Computed values

According to r2SCAN+D4, orthorhombic GeTe (#62) has a highest principal lattice thermal conductivity (LTC) at 300 K from an r2SCAN phonon BTE calculation of 5.97 W m-1 K-1. According to r2SCAN+rVV10, tetragonal AgCuBeSnTe4 (#82) (temperature: 300) has a highest principal lattice thermal conductivity (LTC) at 300 K from an r2SCAN phonon BTE calculation of 4.43 W m-1 K-1, a directionally averaged lattice thermal conductivity κl at 300 K for a monoisotopic composition (Peierls–Boltzmann equation, r2SCAN) of 4.22 W m-1 K-1, a 4-phonon to total scattering rate ratio for heat-carrying modes (phonon BTE, r2SCAN, 300 K) of 19.0 %, a phonon mean free path at which the normalized cumulative κL reaches 0.5 (BTE with r2SCAN, T = 300 K) of 128.4 nm, a lattice contribution to the thermal conductivity along a at 300 K (Boltzmann transport, r2SCAN functional) of 4.43 W m-1 K-1 and a b-axis κl at T = 300 K obtained by solving the BTE with the r²SCAN functional of 4.43 W m-1 K-1. At the r2SCAN+rVV10 level, orthorhombic CdSbAs (#24) (temperature: 300) shows a highest principal lattice thermal conductivity (LTC) at 300 K from an r2SCAN phonon BTE calculation of 3.44 W m-1 K-1, a directionally averaged lattice thermal conductivity κl at 300 K for a monoisotopic composition (Peierls–Boltzmann equation, r2SCAN) of 2.60 W m-1 K-1, a 4-phonon to total scattering rate ratio for heat-carrying modes (phonon BTE, r2SCAN, 300 K) of 12.0 %, a phonon mean free path at which the normalized cumulative κL reaches 0.5 (BTE with r2SCAN, T = 300 K) of 68.7 nm, a lattice contribution to the thermal conductivity along a at 300 K (Boltzmann transport, r2SCAN functional) of 1.82 W m-1 K-1 and a b-axis κl at T = 300 K obtained by solving the BTE with the r²SCAN functional of 2.51 W m-1 K-1. According to r2SCAN, orthorhombic TlAgZn2As2S6 (#23) (temperature: 300) has a highest principal lattice thermal conductivity (LTC) at 300 K from an r2SCAN phonon BTE calculation of 0.54 W m-1 K-1, a directionally averaged lattice thermal conductivity κl at 300 K for a monoisotopic composition (Peierls–Boltzmann equation, r2SCAN) of 0.49 W m-1 K-1, a 4-phonon to total scattering rate ratio for heat-carrying modes (phonon BTE, r2SCAN, 300 K) of 19.1 %, a phonon mean free path at which the normalized cumulative κL reaches 0.5 (BTE with r2SCAN, T = 300 K) of 3.0 nm, a lattice contribution to the thermal conductivity along a at 300 K (Boltzmann transport, r2SCAN functional) of 0.45 W m-1 K-1 and a b-axis κl at T = 300 K obtained by solving the BTE with the r²SCAN functional of 0.47 W m-1 K-1. At the r2SCAN+rVV10 level, orthorhombic LiTmMgS3 (#44) (temperature: 300) shows a highest principal lattice thermal conductivity (LTC) at 300 K from an r2SCAN phonon BTE calculation of 4.68 W m-1 K-1, a directionally averaged lattice thermal conductivity κl at 300 K for a monoisotopic composition (Peierls–Boltzmann equation, r2SCAN) of 3.80 W m-1 K-1, a 4-phonon to total scattering rate ratio for heat-carrying modes (phonon BTE, r2SCAN, 300 K) of 11.7 %, a phonon mean free path at which the normalized cumulative κL reaches 0.5 (BTE with r2SCAN, T = 300 K) of 24.2 nm, a lattice contribution to the thermal conductivity along a at 300 K (Boltzmann transport, r2SCAN functional) of 4.55 W m-1 K-1 and a b-axis κl at T = 300 K obtained by solving the BTE with the r²SCAN functional of 4.68 W m-1 K-1. At the r2SCAN level, trigonal Cs2K4Pd3C6 (#157) shows a highest principal lattice thermal conductivity (LTC) at 300 K from an r2SCAN phonon BTE calculation of 6.89 W m-1 K-1. According to r2SCAN, LaMgIO6 (P-31c) (temperature: 300) has a highest principal lattice thermal conductivity (LTC) at 300 K from an r2SCAN phonon BTE calculation of 5.01 W m-1 K-1, a directionally averaged lattice thermal conductivity κl at 300 K for a monoisotopic composition (Peierls–Boltzmann equation, r2SCAN) of 4.95 W m-1 K-1, a 4-phonon to total scattering rate ratio for heat-carrying modes (phonon BTE, r2SCAN, 300 K) of 3.9 %, a phonon mean free path at which the normalized cumulative κL reaches 0.5 (BTE with r2SCAN, T = 300 K) of 22.8 nm, a lattice contribution to the thermal conductivity along a at 300 K (Boltzmann transport, r2SCAN functional) of 5.01 W m-1 K-1 and a b-axis κl at T = 300 K obtained by solving the BTE with the r²SCAN functional of 5.01 W m-1 K-1. At the r2SCAN level, rhombohedral HfNb3O6 (#148) (temperature: 300) shows a highest principal lattice thermal conductivity (LTC) at 300 K from an r2SCAN phonon BTE calculation of 15.18 W m-1 K-1, a directionally averaged lattice thermal conductivity κl at 300 K for a monoisotopic composition (Peierls–Boltzmann equation, r2SCAN) of 14.01 W m-1 K-1, a 4-phonon to total scattering rate ratio for heat-carrying modes (phonon BTE, r2SCAN, 300 K) of 2.3 %, a phonon mean free path at which the normalized cumulative κL reaches 0.5 (BTE with r2SCAN, T = 300 K) of 153.6 nm, a lattice contribution to the thermal conductivity along a at 300 K (Boltzmann transport, r2SCAN functional) of 13.39 W m-1 K-1 and a b-axis κl at T = 300 K obtained by solving the BTE with the r²SCAN functional of 13.39 W m-1 K-1. At the r2SCAN level, cubic RaPo (#225) (temperature: 300) shows a highest principal lattice thermal conductivity (LTC) at 300 K from an r2SCAN phonon BTE calculation of 5.05 W m-1 K-1, a directionally averaged lattice thermal conductivity κl at 300 K for a monoisotopic composition (Peierls–Boltzmann equation, r2SCAN) of 5.05 W m-1 K-1, a 4-phonon to total scattering rate ratio for heat-carrying modes (phonon BTE, r2SCAN, 300 K) of 23.5 %, a phonon mean free path at which the normalized cumulative κL reaches 0.5 (BTE with r2SCAN, T = 300 K) of 33.7 nm, a lattice contribution to the thermal conductivity along a at 300 K (Boltzmann transport, r2SCAN functional) of 5.05 W m-1 K-1 and a b-axis κl at T = 300 K obtained by solving the BTE with the r²SCAN functional of 5.05 W m-1 K-1. At the r2SCAN level, Ti5Ni4CuGaGe4 (R3m) (temperature: 300) shows a highest principal lattice thermal conductivity (LTC) at 300 K from an r2SCAN phonon BTE calculation of 19.64 W m-1 K-1, a directionally averaged lattice thermal conductivity κl at 300 K for a monoisotopic composition (Peierls–Boltzmann equation, r2SCAN) of 20.16 W m-1 K-1, a 4-phonon to total scattering rate ratio for heat-carrying modes (phonon BTE, r2SCAN, 300 K) of 3.3 %, a phonon mean free path at which the normalized cumulative κL reaches 0.5 (BTE with r2SCAN, T = 300 K) of 53.4 nm, a lattice contribution to the thermal conductivity along a at 300 K (Boltzmann transport, r2SCAN functional) of 19.64 W m-1 K-1 and a b-axis κl at T = 300 K obtained by solving the BTE with the r²SCAN functional of 19.64 W m-1 K-1. According to r2SCAN, MgAs2O6 (P-31m) (temperature: 300, grain: 20) has a highest principal lattice thermal conductivity (LTC) at 300 K from an r2SCAN phonon BTE calculation of 24.83 W m-1 K-1, a directionally averaged lattice thermal conductivity κl at 300 K for a monoisotopic composition (Peierls–Boltzmann equation, r2SCAN) of 19.83 W m-1 K-1, a 4-phonon to total scattering rate ratio for heat-carrying modes (phonon BTE, r2SCAN, 300 K) of 4.0 %, a phonon mean free path at which the normalized cumulative κL reaches 0.5 (BTE with r2SCAN, T = 300 K) of 45.2 nm, a lattice contribution to the thermal conductivity along a at 300 K (Boltzmann transport, r2SCAN functional) of 24.83 W m-1 K-1 and a b-axis κl at T = 300 K obtained by solving the BTE with the r²SCAN functional of 24.83 W m-1 K-1. At the r2SCAN+rVV10 level, tetragonal CdIn2SnP4 (#82) (temperature: 300) shows a highest principal lattice thermal conductivity (LTC) at 300 K from an r2SCAN phonon BTE calculation of 25.82 W m-1 K-1, a directionally averaged lattice thermal conductivity κl at 300 K for a monoisotopic composition (Peierls–Boltzmann equation, r2SCAN) of 26.27 W m-1 K-1, a 4-phonon to total scattering rate ratio for heat-carrying modes (phonon BTE, r2SCAN, 300 K) of 19.9 %, a phonon mean free path at which the normalized cumulative κL reaches 0.5 (BTE with r2SCAN, T = 300 K) of 403.8 nm, a lattice contribution to the thermal conductivity along a at 300 K (Boltzmann transport, r2SCAN functional) of 25.82 W m-1 K-1 and a b-axis κl at T = 300 K obtained by solving the BTE with the r²SCAN functional of 25.82 W m-1 K-1. At the r2SCAN+rVV10 level, orthorhombic InGa2N3 (#36) (temperature: 300) shows a highest principal lattice thermal conductivity (LTC) at 300 K from an r2SCAN phonon BTE calculation of 95.82 W m-1 K-1, a directionally averaged lattice thermal conductivity κl at 300 K for a monoisotopic composition (Peierls–Boltzmann equation, r2SCAN) of 82.93 W m-1 K-1, a 4-phonon to total scattering rate ratio for heat-carrying modes (phonon BTE, r2SCAN, 300 K) of 4.5 %, a phonon mean free path at which the normalized cumulative κL reaches 0.5 (BTE with r2SCAN, T = 300 K) of 270.5 nm, a lattice contribution to the thermal conductivity along a at 300 K (Boltzmann transport, r2SCAN functional) of 95.82 W m-1 K-1 and a b-axis κl at T = 300 K obtained by solving the BTE with the r²SCAN functional of 55.09 W m-1 K-1. At the r2SCAN level, tetragonal Al2SnTe (#122) (temperature: 300) shows a highest principal lattice thermal conductivity (LTC) at 300 K from an r2SCAN phonon BTE calculation of 18.72 W m-1 K-1, a directionally averaged lattice thermal conductivity κl at 300 K for a monoisotopic composition (Peierls–Boltzmann equation, r2SCAN) of 19.08 W m-1 K-1, a 4-phonon to total scattering rate ratio for heat-carrying modes (phonon BTE, r2SCAN, 300 K) of 12.0 %, a phonon mean free path at which the normalized cumulative κL reaches 0.5 (BTE with r2SCAN, T = 300 K) of 232.7 nm, a lattice contribution to the thermal conductivity along a at 300 K (Boltzmann transport, r2SCAN functional) of 18.72 W m-1 K-1 and a b-axis κl at T = 300 K obtained by solving the BTE with the r²SCAN functional of 18.72 W m-1 K-1. According to r2SCAN+rVV10, triclinic Nb2SiTe4 (#2) (temperature: 300) has a highest principal lattice thermal conductivity (LTC) at 300 K from an r2SCAN phonon BTE calculation of 19.10 W m-1 K-1, a directionally averaged lattice thermal conductivity κl at 300 K for a monoisotopic composition (Peierls–Boltzmann equation, r2SCAN) of 13.08 W m-1 K-1, a 4-phonon to total scattering rate ratio for heat-carrying modes (phonon BTE, r2SCAN, 300 K) of 2.5 %, a phonon mean free path at which the normalized cumulative κL reaches 0.5 (BTE with r2SCAN, T = 300 K) of 129.2 nm, a lattice contribution to the thermal conductivity along a at 300 K (Boltzmann transport, r2SCAN functional) of 3.12 W m-1 K-1 and a b-axis κl at T = 300 K obtained by solving the BTE with the r²SCAN functional of 17.43 W m-1 K-1. According to r2SCAN, Ca2Pt3O8 (R-3m) (temperature: 300) has a highest principal lattice thermal conductivity (LTC) at 300 K from an r2SCAN phonon BTE calculation of 32.43 W m-1 K-1, a directionally averaged lattice thermal conductivity κl at 300 K for a monoisotopic composition (Peierls–Boltzmann equation, r2SCAN) of 27.26 W m-1 K-1, a 4-phonon to total scattering rate ratio for heat-carrying modes (phonon BTE, r2SCAN, 300 K) of 2.9 %, a phonon mean free path at which the normalized cumulative κL reaches 0.5 (BTE with r2SCAN, T = 300 K) of 116.4 nm, a lattice contribution to the thermal conductivity along a at 300 K (Boltzmann transport, r2SCAN functional) of 32.43 W m-1 K-1 and a b-axis κl at T = 300 K obtained by solving the BTE with the r²SCAN functional of 32.43 W m-1 K-1. At the r2SCAN+rVV10 level, monoclinic Hf(TeO3)2 (#14) (temperature: 300) shows a highest principal lattice thermal conductivity (LTC) at 300 K from an r2SCAN phonon BTE calculation of 1.77 W m-1 K-1, a directionally averaged lattice thermal conductivity κl at 300 K for a monoisotopic composition (Peierls–Boltzmann equation, r2SCAN) of 1.50 W m-1 K-1, a 4-phonon to total scattering rate ratio for heat-carrying modes (phonon BTE, r2SCAN, 300 K) of 18.0 %, a phonon mean free path at which the normalized cumulative κL reaches 0.5 (BTE with r2SCAN, T = 300 K) of 9.8 nm, a lattice contribution to the thermal conductivity along a at 300 K (Boltzmann transport, r2SCAN functional) of 1.64 W m-1 K-1 and a b-axis κl at T = 300 K obtained by solving the BTE with the r²SCAN functional of 1.59 W m-1 K-1. At the r2SCAN level, cubic K8SnSb4 (#227) (temperature: 300) shows a highest principal lattice thermal conductivity (LTC) at 300 K from an r2SCAN phonon BTE calculation of 0.78 W m-1 K-1, a directionally averaged lattice thermal conductivity κl at 300 K for a monoisotopic composition (Peierls–Boltzmann equation, r2SCAN) of 0.78 W m-1 K-1, a 4-phonon to total scattering rate ratio for heat-carrying modes (phonon BTE, r2SCAN, 300 K) of 8.0 %, a phonon mean free path at which the normalized cumulative κL reaches 0.5 (BTE with r2SCAN, T = 300 K) of 24.5 nm, a lattice contribution to the thermal conductivity along a at 300 K (Boltzmann transport, r2SCAN functional) of 0.78 W m-1 K-1 and a b-axis κl at T = 300 K obtained by solving the BTE with the r²SCAN functional of 0.78 W m-1 K-1. At the r2SCAN level, 2H-SiC (#186) (temperature: 300) shows a highest principal lattice thermal conductivity (LTC) at 300 K from an r2SCAN phonon BTE calculation of 501.51 W m-1 K-1, a directionally averaged lattice thermal conductivity κl at 300 K for a monoisotopic composition (Peierls–Boltzmann equation, r2SCAN) of 537.71 W m-1 K-1, a 4-phonon to total scattering rate ratio for heat-carrying modes (phonon BTE, r2SCAN, 300 K) of 1.2 %, a phonon mean free path at which the normalized cumulative κL reaches 0.5 (BTE with r2SCAN, T = 300 K) of 948.5 nm, a lattice contribution to the thermal conductivity along a at 300 K (Boltzmann transport, r2SCAN functional) of 501.51 W m-1 K-1 and a b-axis κl at T = 300 K obtained by solving the BTE with the r²SCAN functional of 501.51 W m-1 K-1. When SiC (6H, P63mc) is measured, the thermal conductivity is 4.9 W/(cm K), or 490 W/(m K) (in the basal plane, 298 K). According to r2SCAN, MgCo2O4 (Fd-3m) (temperature: 300) has a highest principal lattice thermal conductivity (LTC) at 300 K from an r2SCAN phonon BTE calculation of 64.22 W m-1 K-1, a directionally averaged lattice thermal conductivity κl at 300 K for a monoisotopic composition (Peierls–Boltzmann equation, r2SCAN) of 64.98 W m-1 K-1, a 4-phonon to total scattering rate ratio for heat-carrying modes (phonon BTE, r2SCAN, 300 K) of 2.0 %, a phonon mean free path at which the normalized cumulative κL reaches 0.5 (BTE with r2SCAN, T = 300 K) of 199.3 nm, a lattice contribution to the thermal conductivity along a at 300 K (Boltzmann transport, r2SCAN functional) of 64.22 W m-1 K-1 and a b-axis κl at T = 300 K obtained by solving the BTE with the r²SCAN functional of 64.22 W m-1 K-1. At the r2SCAN+rVV10 level, trigonal Li2ThP2 (#164) (temperature: 300, grain: 50) shows a highest principal lattice thermal conductivity (LTC) at 300 K from an r2SCAN phonon BTE calculation of 9.41 W m-1 K-1, a directionally averaged lattice thermal conductivity κl at 300 K for a monoisotopic composition (Peierls–Boltzmann equation, r2SCAN) of 8.41 W m-1 K-1, a 4-phonon to total scattering rate ratio for heat-carrying modes (phonon BTE, r2SCAN, 300 K) of 4.0 %, a phonon mean free path at which the normalized cumulative κL reaches 0.5 (BTE with r2SCAN, T = 300 K) of 71.0 nm, a lattice contribution to the thermal conductivity along a at 300 K (Boltzmann transport, r2SCAN functional) of 9.41 W m-1 K-1 and a b-axis κl at T = 300 K obtained by solving the BTE with the r²SCAN functional of 9.41 W m-1 K-1. At the r2SCAN level, cubic ordered Cd0.125Zn0.875Se (#216) shows a highest principal lattice thermal conductivity (LTC) at 300 K from an r2SCAN phonon BTE calculation of 9.18 W m-1 K-1. According to r2SCAN, ScTiSbO6 (P312) (temperature: 300) has a highest principal lattice thermal conductivity (LTC) at 300 K from an r2SCAN phonon BTE calculation of 7.80 W m-1 K-1, a directionally averaged lattice thermal conductivity κl at 300 K for a monoisotopic composition (Peierls–Boltzmann equation, r2SCAN) of 7.44 W m-1 K-1, a 4-phonon to total scattering rate ratio for heat-carrying modes (phonon BTE, r2SCAN, 300 K) of 3.9 %, a phonon mean free path at which the normalized cumulative κL reaches 0.5 (BTE with r2SCAN, T = 300 K) of 39.4 nm, a lattice contribution to the thermal conductivity along a at 300 K (Boltzmann transport, r2SCAN functional) of 7.80 W m-1 K-1 and a b-axis κl at T = 300 K obtained by solving the BTE with the r²SCAN functional of 7.80 W m-1 K-1. According to r2SCAN, ScSbO4 (P21/c) has a highest principal lattice thermal conductivity (LTC) at 300 K from an r2SCAN phonon BTE calculation of 24.00 W m-1 K-1 and a lattice heat conductivity over linear thermal expansivity (λ_lat/α) at 300 K with the r2SCAN functional of 5.44 MW/m.